According to PBEsol on HSE06 geometries, an Ag atom occupying a Ti lattice site (AgTi) in antiferrodistortive STO (charge -1, spin 1, about C1 symmetry, nucleus: Ti with 6 O at 1.88 to 2.05 Å, 3.93 Å from the atom with the most spin, mean of 2 alike) (remark: not checked against measurements; some of the distortion may be the host's own) has a nuclear quadrupole coupling constant C<sub>Q</sub> of ⁴⁷Ti of -20.3 MHz. According to PBEsol on HSE06 geometries, Ga on Zr's site in monoclinic ZrO2 (space group P21/c) (charge 0, spin 1/2, about C1 symmetry, nucleus: O with 1 Ga at 2.16 Å and 2 Zr at 2.28 to 2.29 Å, with the most spin) (remark: a lower, rearranged state exists) has an isotropic ¹⁷O HFCC of -23.6 MHz, an A<sub>dip</sub>(¹⁷O) (A∥ = A<sub>iso</sub> + 2A_dip) of -89.6 MHz, an e²qQ/h for ¹⁷O of -8.84 MHz and a net unpaired spin inside the atomic Voronoi polyhedron of 0.624 electrons. At the HISS + one-dimensional multiphonon theory with HSE06 coupling level, the O-vacancy pair (OAs–VGa) in zinc-blende gallium(III) arsenide (μ<sub>tot</sub>(q = -1) = 1 μB, μ<sub>tot</sub>(q = -2) = 0 μB) (remark: from an extrapolated curve; other routes probably dominate; such values missed their lab check badly, and real capture can be far faster) shows a direct nonradiative multiphonon electron capture cross section at room temperature, initial charge state -1 of 1.1e-21 cm². According to binary-encounter-Bethe (BEB) theory on G0W0 levels//ωB97X-D3(BJ), gaseous RhMeCl (name: chloro(methyl)rhodium) (remark: not checked against measurements) has an electron-impact ionisation rate coefficient for Maxwellian electrons at kT = 2 eV of 5.8e-16 m³/s, an electron-impact ionisation rate coefficient for Maxwellian electrons at kT = 3 eV of 4.1e-15 m³/s, an electron-impact ionisation rate coefficient for Maxwellian electrons at kT = 5 eV of 2.4e-14 m³/s and an electron-impact ionisation rate coefficient for Maxwellian electrons at kT = 10 eV of 1.1e-13 m³/s. According to rev-vdW-DF2, CH<sub>3</sub>CH<sub>2</sub>CH* on Al-terminated Ni<sub>2</sub>Al<sub>3</sub>(10-11) (remark: this method missed its lab check) has an E<sub>f</sub> (vs. CH<sub>4</sub>(g), H<sub>2</sub>(g)) of 1.44 eV. According to LAK on r2SCAN geometries, a Ga atom (bonded to 4 O at 1.80 to 1.88 Å) in non-crystalline Ga-Zn oxide of metal composition Ga:Zn = 2:1 (defect-free, melt-quenched sample 5) (remark: such values missed their lab check; a learned potential made the glass) has a C_Q(⁷¹Ga) of -16.9 MHz. According to HSE06, the Ga-Nb pair (GaSn–NbSn) in rutile stannic oxide (global-minimum configuration found for each charge state) (remark: not checked against measurements) has a hydrostatic strain-induced shift in formation energy for charge state q = 0 at ΔV/V = -1.5% of -130 meV, a hydrostatic strain-induced shift in formation energy for charge state q = 0 at ΔV/V = +1.5% of 122 meV, a formation enthalpy change of the defect in charge state 0 with -2% equibiaxial strain in the (001) plane of -168 meV, a formation enthalpy change of the defect in charge state 0 with +2% equibiaxial strain in the (001) plane of 118 meV, a formation energy change ΔE<sub>form</sub> of the defect in charge state 0 (uniaxial stress ∥ [100], -1% strain) of -15 meV and a formation energy change ΔE<sub>form</sub> of the defect in charge state 0 (uniaxial stress ∥ [100], +1% strain) of 15 meV. At the LAK ΔSCF on r2SCAN geometries level, an O atom (neighbours Zn at 1.98 Å (which has 3 O), In at 2.05 Å (3 O), In at 2.20 Å (6 O), Zn at 2.38 Å (5 O); 2.9 Å from the defect) at an O vacancy holding one H (charge -1; as H on metal; the missing O was bonded to 1 In and 2 Zn; nearest metals Zn at 1.9 Å, Zn at 2.0 Å, In at 2.4 Å, In at 2.7 Å and Zn at 2.8 Å) in amorphous oxide with a metal composition of In:Ga:Zn = 5:1:6 (remark: not checked against measurements; a learned potential made the glass; metals trap two of the electrons, and in HSE06 such forms are almost never as stable as charge +1; without the cell's charged background, about 0.2 eV higher per unit of positive charge) shows an E<sub>B</sub>(O 1s) − ⟨E<sub>B</sub>(O 1s, defect-free film)⟩ of -0.10 eV. At the ωB97M-V//ωB97X-D3(BJ) level, the gas-phase silylation reaction Nb(N(CH<sub>3</sub>)<sub>2</sub>)5 + Si<sub>2</sub>H<sub>6</sub> → Nb(N(CH<sub>3</sub>)<sub>2</sub>)4(SiH<sub>3</sub>) + SiH<sub>3</sub>N(CH<sub>3</sub>)<sub>2</sub> (remark: not checked against measurements) shows a H(TS) − H(separated reactants) at 298 K on the singlet (S = 0) surface of 102.4 kJ mol⁻¹. At the ωB97M-V/SMD//B3LYP-D4 level, the first intermediate (INT1) of the OH⁻-induced Si-Si bond cleavage in Si(OH)<sub>3</sub>-Si(SiH<sub>3</sub>)<sub>3</sub> (silicon cluster model) in water (3 further explicit waters, etchant at 1 mol/L, associative path; at this point: adduct) shows a Wiberg bond index (WBI) for the Si-Si bond to the departing group of 0.78, a partial charge on the central Si from IAO population analysis of 1.60 e and a leaving Si atom charge (IAO) of -0.30 e. According to HSE06, a regular As-As bond with added H near the interface of Al<sub>2</sub>O<sub>3</sub> on As-terminated GaAs(001) (1.0 Å into the GaAs from its upper (001) interface with Al<sub>2</sub>O<sub>3</sub>, arsenic-terminated (interface 1)) (remark: one site in one model) has a net spin moment, q = -1 of 0.00 μB, a nearest-neighbour distance of the H atom (H–As), q = -1 of 1.522 Å and an IAO-based partial atomic charge on H at total charge -1 of 0.00 e. According to transition-state theory on PBEsol, a Ta adatom on V(110) (remark: the same calculation in r2SCAN+rVV10 missed its lab check on barriers) has a Γ<sub>hop</sub> per path in the easiest direction at 25 °C of 4.8e+08 s⁻¹, a Γ<sub>hop</sub> per path in the easiest direction at 100 °C of 2.3e+09 s⁻¹, a Γ<sub>hop</sub> per path in the easiest direction at 250 °C of 1.4e+10 s⁻¹ and a Γ<sub>hop</sub> per path in the easiest direction at 400 °C of 3.7e+10 s⁻¹. According to RPBE on rescaled rev-vdW-DF2 geometries, atomic B on the W(110) surface (1.8 B atoms/nm², most stable site) (remark: the same calculation in rev-vdW-DF2 missed its lab check on pure metals) has an energy change on dissociating gaseous BH<sub>3</sub> into one B adatom and 3/2 H<sub>2</sub>(g) (negative if energy is released) of -0.98 eV. According to r2SCAN, an H atom (neighbours Zn at 1.76 Å (which has 3 O), In at 1.91 Å (5 O), In at 2.01 Å (5 O); nearest O at 2.49 and 2.57 Å) at an O vacancy with one H 3.6 Å away (charge -1; as H on metal; the missing O was bonded to 2 In and 1 Zn; the metals nearest to the vacant site are In at 1.6 Å, In at 2.1 Å, In at 2.2 Å, Zn at 2.6 Å and Zn at 3.1 Å) in amorphous oxide with a metal composition of In:Ga:Zn = 3:1:1 (remark: such values missed their lab check, which had only other elements; a learned potential made the glass; it may ionize in a larger cell; metals trap two of the electrons, and in HSE06 such forms are almost never as stable as charge +1) has a ²H quadrupolar coupling constant (C_Q) of -0.047 MHz and an EFG tensor asymmetry of 0.12. According to PBEsol, N in an interstitial position (N<sub>i</sub>) in Pd<sub>2</sub>Al<sub>3</sub> (space group P-3m1, no. 164) (with one Pd atom displaced off-site) (remark: not checked against measurements; a lower pair with a displaced host atom isn't counted) has a formation energy above that of the most favorable N site, at the Pd-rich extreme where the formation energy of a native defect falls to zero of 0.00 eV, a formation energy above that of the most favorable N site, at the Al-rich extreme where the formation energy of a native defect falls to zero of 0.57 eV and a ΔE<sub>f</sub> relative to the most stable N site (midpoint chemical potentials) of 0.12 eV. According to ωB97X-D3(BJ), the transition state for conversion of WBr5 and N2H4 into W(NH2NH)Br4 and HBr by homogeneous vapor-phase protonolysis (reaction path with spin multiplicity 2) has a bond-breaking W···Br distance of 2.78 Å, a Mayer bond order for the W-Br bond being cleaved of 0.52, a bond-breaking H···N distance of 1.38 Å, a Mayer bond order for the H-N bond being cleaved of 0.27, a forming W–N bond length of 2.10 Å and a MBO(W···N) for the bond being formed of 1.35. At the r2SCAN level, B on Ga's site next to interstitial N in wurtzite GaN (space group P63mc) (charge -1, Cs symmetry, atom: the defect's B, with 4 N as neighbours) shows an on-site IFC along the stiffest principal axis (rest of the lattice fixed) of 35.8 eV/Å², an on-site force constant along the intermediate principal axis (all other atoms fixed) of 16.2 eV/Å² and an on-site force constant along the softest direction (all other atoms fixed) of 11.2 eV/Å². At the rev-vdW-DF2 level, a bilayer of ZrSSe (Se-Zr-S from the bottom) on GaSe midway between AbbA BaC and AbbA CbA stacking (sites labeled bottom to top, uppercase for anions and lowercase for cations, strained to the same lattice parameter) (remark: not checked against measurements; sensitive to the choice of valence shells) shows a total energy minus that of the AbbA BaC structure of 5.51 meV per unit cell and a vertical separation between the closest atomic planes of neighboring layers of 3.231 Å. According to r2SCAN, C on Si's site next to Si on C's site in 4H-SiC (space group P63mc) (4H polytype, charge +1, Cs symmetry, local vibrational mode: the 2nd highest of 5, mostly of atoms other than the defect's C and Si, in a phonon gap) (remark: its lab check passed, but had no case like this; less sure, as it changed much in a smaller cell) has a harmonic vibrational frequency shift on substituting ¹³C for the defect's ¹²C of -1.7 1/cm and a change in harmonic wavenumber when one carbon-12 atom 1.65 Å from the defect's carbon is replaced by carbon-13 of -15.1 1/cm. At the r2SCAN level, AlSb (F-43m) with Ge on 6.25% of the Sb sites (1.1×10²¹ cm⁻³) (periodic array of neutral dopants, at the undoped r2SCAN+rVV10 lattice, no spin-orbit coupling) (remark: not checked against measurements) shows a hole Fermi energy measured down from the top of the valence band of 0.263 eV and a height of the conduction-band minimum (CBM) above the Fermi energy of 1.687 eV. At the optB88-vdW//rev-vdW-DF2 level, CH3 adsorbed on Al/Ru-terminated RuAl(110) (remark: the same calculation in rev-vdW-DF2 missed its lab check on binding energies) shows a harmonic Gibbs free energy of adsorption at 10 Pa and 200 °C of -0.86 eV, a harmonic Gibbs free energy of adsorption at 10 Pa and 300 °C of -0.61 eV and a harmonic Gibbs free energy of adsorption at 10 Pa and 400 °C of -0.37 eV. At the LC-ωPBE-D3(BJ)/SMD//B3LYP-D4 level, the aqueous oxidation of the Ge-Ge bond of Ge(GeH3)3-GeH3 (a cluster model of germanium) by H2SO5 (3 further explicit waters, etchant at 1 mol/L, its parts already together, one-step oxidation) (remark: this method missed its lab check; ωB97M-V's barriers for Ge and SiGe are far above those from measured etch rates) shows a Gibbs energy of activation at 25 °C taken as the largest increase from the reactants or any preceding minimum of 163.5 kJ mol⁻¹ and a common logarithm of the transition-state theory (TST) rate per bond per second with 1 molar pre-associated etchant at 25 °C of -15.9. At the r2SCAN level, an excess argon atom in a-Ti<sub>35</sub>Si<sub>22</sub>N<sub>43</sub> (in one cell, at the most stable site, with nearby atoms Ti 2.83, N 2.90, N 2.91, N 3.03, Ti 3.15, N 3.21, Si 3.25, Ti 3.46 Å away, without zero-point energy) (remark: not checked against measurements; a learned potential made the glass) shows a solution energy of argon at the most stable site per atom, w.r.t. Ar gas of 0.85 eV. According to r2SCAN, an added Ir atom in a-LaAlO<sub>3</sub> (defect charge +1, energetically preferred site of each cell, arithmetic mean over cells) (remark: a learned potential made the glass) has an electrons lost by Ir according to Bader charge analysis of 0.43 e and a N↑ − N↓ of 0.0 μB. At the LC-ωPBE-D3(BJ)/SMD//B3LYP-D4 level, hydrolytic Si–O bond cleavage in the titanium silicate cluster SiF<sub>3</sub>-OTi(OH)<sub>3</sub> with aqueous H<sub>3</sub>O⁺ as the acid (3 extra explicit H2O, [etchant] = 1 M, associative pathway) (remark: this method missed its lab check; includes the metal's uptake of water; the metal may hold too few waters; forms with a further bridge, which can be much lower, were left out) shows a product-complex free energy at 25 °C, referenced to the free reactants of 3.9 kJ mol⁻¹. At the harmonic transition-state theory on r2SCAN+rVV10//rev-vdW-DF2 level, the reaction AlH3(N(CH3)3)* → AlH2(N(CH3)3)* + H* on Mo(110) precovered with 2.3 (Cp) per nm² (cell cross-section 1.75 nm^2) (remark: the same calculation in rev-vdW-DF2 missed its lab check on clean surfaces' barriers; may be too fast, as any rise to the separated fragments isn't counted) shows a log10 of the reactive sticking coefficient at 300 °C, neglecting site blocking by the layer of 0.0. According to HSE06, N on O's site next to Zr on Hf's site in HfO2 (space group Pca21) (charge 0, spin 1/2, on the O site with 3 Hf at a mean 2.10 Å, about C1 symmetry, nucleus: O with 1 Zr at 2.04 Å and 2 Hf at 2.13 to 2.16 Å, 2.68 Å from the atom with the most spin) (remark: the electron may be partly the host's own) has a ¹⁷O principal hyperfine coupling constant (smallest in magnitude) of -6.38 MHz, an oxygen-17 hyperfine interaction tensor eigenvalue with the middle absolute value of -6.47 MHz, a largest-magnitude principal value of the ¹⁷O hyperfine tensor of -27.6 MHz and a core-polarisation term of the isotropic ¹⁷O HFCC of 5.67 MHz. At the PBEsol ΔSCF on r2SCAN geometries level, an N atom (bonded to 6 Ti at 2.08 to 2.30 Å; 2.9 Å from the defect's centre; 2.1 Å into the electrode from the electrode's outer plane) at an N vacancy (in the electrode's outer plane) in a stack of TiN(001)/a-Ta<sub>2</sub>O<sub>5</sub>/TiN(001) MIM structure with 5.2 added oxygen atoms per nm² (remark: atoms' shifts narrowly missed their lab check; one small model of the interface) shows a N 1s core-electron binding energy (CEBE) from the Fermi level, with one-line calibration to experiment of 397.33 eV, a N 1s binding energy shift with respect to the average peak position within the electrode without the defect of -0.15 eV, an initial-state (IS) core-level shift ΔE<sub>IS</sub> of N 1s, with the mean binding energy inside the electrode of the defect-free system taken as zero of -0.10 eV and a N 1s final-state shift vs. the mean peak position in the electrode interior in the absence of the defect of -0.05 eV. According to optB88-vdW//rev-vdW-DF2, the reaction Cu(P(CH3)3)(Cp)* → Cu(Cp)* + P(CH3)3* on Al-terminated θ-CuAl2(001) precovered with 21.9 Cu per nm² (1.83 nm² cell) (remark: the same calculation in rev-vdW-DF2 missed its lab check on clean surfaces' barriers; an adsorbate's ring lies on the surface, and has nearly left its metal; it may split as it lands; the layer has a lower arrangement that the search missed; the layer is metastable) has an intrinsic activation energy of the surface step, from the adsorbed reactant of 0.20 eV. According to r2SCAN, an O atom (bonded to 3 In and 1 Zn; 3.51 Å from the defect) at interstitial H (charge +1; as a hydroxyl; nearest metals Ga at 2.5 Å, In at 2.6 Å, In at 2.7 Å, Ga at 2.9 Å and Zn at 3.0 Å) in amorphous In-Ga-Zn oxide (In:Ga:Zn = 1:1:2) (remark: not checked against measurements; a learned potential made the glass; without the cell's charged background, about 0.2 eV higher per unit of positive charge; with the core hole its sign may differ) has an initial-state O 1s binding energy relative to the average for oxygen in the defect-free film of -0.01 eV and an initial-state ΔBE(O 1s) vs. the same atom without the defect of 0.12 eV. According to r2SCAN+rVV10, the reaction N-H* + As(NMe2)3 → N-As(NMe2)2* + HNMe2 (first ligand exchange) on (0001)-oriented beta-Si<sub>3</sub>N<sub>4</sub> with surface concentrations of 6.0 NH<sub>2</sub>/nm2 and 6.0 NH/nm2 (slab area 1.50 nm² per cell) has a newly formed As–N bond distance in the final state of 1.83 Å. At the r2SCAN level, Zr-for-Nb substitution in amorphous Ni<sub>60</sub>Nb<sub>40</sub> (site average) (remark: not checked against measurements; a learned potential made the glass; only 2 sites gave a value; sites were chosen for an easy hop of the host's atom) shows an attractive interaction energy with a neighbouring Nb vacancy (negative if repulsive) of 0.17 eV and an activation barrier for a jump into an adjacent vacant Nb site of 0.32 eV.